Crystal, Space group, Method, Abbe number from the HSE06 band structure, HSE06 high-frequency dielectric constant in the independent-particle approximation, Optical absorption coefficient at 193 nm (HSE06 bands) [per μm]
MgPdO₃, No. 12, HSE06 with independent particles, 11.8, 5.47, 135.08